* vertical HfSSe/MoS₂ heterostructure of monolayers: HSE06 with r2SCAN's spin-orbit shift calculated energy gap of MoS₂ 2.074 eV, calculated energy gap of HfSSe 1.411 eV
* Pnma CaZrO3(100) on P-43m Cu3NbSe4(110): r2SCAN+rVV10 with HSE06 band edges valence band offset ΔEv (positive if lower in Cu₃NbSe₄) -2.29 eV, conduction band offset ΔEc (positive if lower in Cu₃NbSe₄) 1.19 eV
* CoSi₂(110) [Fm3̄m]/BaTiO₃(100) [Amm2]: r2SCAN+rVV10 (remark: this method failed a lab check: work of separation) ideal work of separation 1.22 J/m²
* Fm-3m HfO2(110), distorted by relaxation, on Pm-3m RuAl(110): r2SCAN+rVV10 (remark: this method missed its lab check) electronic contribution to the film's out-of-plane dielectric constant 4.76
* Pt3Zn on Si(110): r2SCAN meta-GGA interface energy E_int -2.38 J/m²
* Ge in place of Si at the interface of NiSi2(111) on Si(111), type A, 1.95×10¹⁴ per cm²: r2SCAN meta-GGA (remark: an idealized interface; this method failed its lab check) E_seg (from bulk Si) -0.01 eV, dopant energy at the interface relative to that in bulk NiSi₂ -0.48 eV, ΔE for impurity transfer (bulk Si → bulk NiSi₂) 0.47 eV, ΔSBH for electrons (doped − undoped) -0.01 eV
* TiSi on Si(001), with segregated As: r2SCAN with HSE06 band edges (remark: this method failed its lab check) n-type Schottky barrier height 0.36 eV, p-type Schottky barrier height 0.76 eV
* Ru₃Ag/a-Al₂O₃ interface: r2SCAN meta-GGA (remark: a learned potential made the glass; this method failed a lab check: effective work function on HfO₂) effective work function 4.243 eV
* GaSb(110) [F4̄3m] on BN(110) [F4̄3m]: r2SCAN+rVV10 with HSE06 band edges valence band offset ΔEv (positive if lower in BN) 2.28 eV, conduction band offset ΔEc (positive if lower in BN) -2.90 eV
* I4/mcm Ta2B(101) on I-42d SiO2(101): r2SCAN+rVV10 with HSE06 band edges (remark: this method failed a lab check: a barrier's change between two metals on one substrate) n-type Schottky barrier height 2.24 eV, p-type Schottky barrier height 5.59 eV
* Zr₅Si₃(101̄0) [P6₃/mcm]/CdTe(110) [F4̄3m]: r2SCAN+rVV10 (remark: this method failed a lab check: work of separation) ideal work of separation 1.88 J/m²
* Ba₂ZrO₄(001) [I4/mmm]/AlInP₂(100) [P4̄m2] [zincblende (110)]: r2SCAN+rVV10 ideal work of separation 0.81 J/m², shortest nearest-neighbor distance across the interface 1.73 Å, interfacial dipole energy -2.63 eV
* Sb₂Se₃(101) [Pnma] on Mg₃P₂(110) [Ia3̄]: r2SCAN+rVV10 with HSE06 band edges valence band offset ΔEv (positive if lower in Mg₃P₂) 0.22 eV, conduction band offset ΔEc (positive if lower in Mg₃P₂) -0.67 eV
* Co(0001) on Ga2O3(010) (β-gallia structure): r2SCAN+rVV10 separation between the metal and substrate slabs 1.59 Å
* β-(InₓGa₁₋ₓ)₂O₃ (x = 0.25)/β-Al₀.₂₅In₀.₅Ga₁.₂₅O₃ heterojunction on β-In₀.₅Ga₁.₅O₃(2̄01): a dielectric-dependent hybrid + spin-orbit coupling conduction band offset ΔEc (positive if lower in β-In₀.₅Ga₁.₅O₃) 0.143 eV, calculated energy gap of β-In₀.₅Ga₁.₅O₃ 4.421 eV, calculated energy gap of β-Al₀.₂₅In₀.₅Ga₁.₂₅O₃ 4.506 eV
* Pd₂B(101) [Pnnm]/RbAgO(101) [I4/mmm]: r2SCAN+rVV10 shortest nearest-neighbor distance across the interface 2.01 Å, interfacial dipole energy 2.95 eV
* Y₃Si₅(0001)/Si(111) contact with Sb dopant atoms on interfacial Si sites, 1.3×10¹⁴ cm⁻²: r2SCAN meta-GGA (remark: a lone dopant may differ; an idealized interface; this method failed its lab check) dopant energy on the Si lattice site in the second Y₃Si₅ atomic layer from the interface, relative to the primary interface site 0.10 eV, energy at the Si site in bulk Y₃Si₅ relative to the main interface site -0.54 eV
* ScAl₃N₄(010) [Cm] [wurtzite (11-20)] on Ca₂SiO₄(010) [Pnma]: r2SCAN+rVV10 with HSE06 band edges valence band offset ΔEv (positive if lower in Ca₂SiO₄) 1.40 eV, conduction band offset ΔEc (positive if lower in Ca₂SiO₄) 0.51 eV
* MgMoN₂(101̄2) [P6₃/mmc] on Ga₂AsP(100) [P4̄m2] [zincblende (110)]: r2SCAN+rVV10 with HSE06 band edges valence band offset ΔEv (positive if lower in Ga₂AsP) 1.19 eV, conduction band offset ΔEc (positive if lower in Ga₂AsP) 0.71 eV
* Pd(F) alloy at 700 K: r2SCAN meta-GGA Gibbs energy of GB segregation -0.724 eV, minimum segregation energy -0.946 eV, excess volume per solute atom -3.049 Å3
* LaZn(100) [Pm3̄m]/CaO(100) [Fm3̄m]: r2SCAN+rVV10 shortest nearest-neighbor distance across the interface 2.07 Å, interfacial dipole energy 2.47 eV
* O-terminated diamond(110)/CoAl interface: r2SCAN meta-GGA interface energy E_int -3.77 J/m²
* PtTeSe on In2Se3-oct: HSE06 with r2SCAN's spin-orbit shift calculated energy gap of In₂Se₃-oct 1.504 eV, calculated energy gap of PtTeSe 1.131 eV
* SrZn₂As₂(101̄1) [P3̄m1]/Ca₂SiO₄(100) [Pnma]: r2SCAN+rVV10 ideal work of separation 0.79 J/m², shortest nearest-neighbor distance across the interface 2.10 Å, interfacial dipole energy 1.97 eV
* NiAl(110) [Pm3̄m]/In₄Sn₃O₁₂(001) [P1̄]: r2SCAN+rVV10 shortest nearest-neighbor distance across the interface 1.81 Å, interfacial dipole energy -0.02 eV
* O interstitial at the A-type NiSi₂(111)/Si(111) interface, 1.95×10¹⁴ cm⁻²: HSE06 hybrid DFT (remark: an idealized interface; the same calculation in r2SCAN failed its lab check) energy difference, interstitial in the Si interior minus principal interface site -0.06 eV, E(interstitial at interface) − E(main interface site) 0.00 eV, interstitial energy in the NiSi₂ interior with respect to the main interface site 1.44 eV
* AlGaN₂(0001̄)/PdPb₂ interface: r2SCAN meta-GGA interface energy E_int 1.92 J/m²
* Bi₂O₂Se(112) [I4/mmm]/Ba₃P₁₄(011) [P2₁/c]: r2SCAN+rVV10 ideal work of separation 0.46 J/m², shortest nearest-neighbor distance across the interface 2.65 Å, interfacial dipole energy -0.01 eV
* LaOBr(001) [P4/nmm]/BaWO₄(001) [I4₁/a]: r2SCAN+rVV10 ideal work of separation 0.42 J/m², shortest nearest-neighbor distance across the interface 3.08 Å, interfacial dipole energy 0.24 eV
* Fddd Ag2SO4(001) on P42/ncm AuBr(001): r2SCAN+rVV10 ideal work of separation 0.27 J/m², shortest nearest-neighbor distance across the interface 2.89 Å, interfacial dipole energy 0.52 eV
* GaN(0001)/Rh interface: r2SCAN meta-GGA interface energy E_int 0.94 J/m²
* SiGe(110)/ErAu interface: r2SCAN meta-GGA interface energy E_int 0.32 J/m²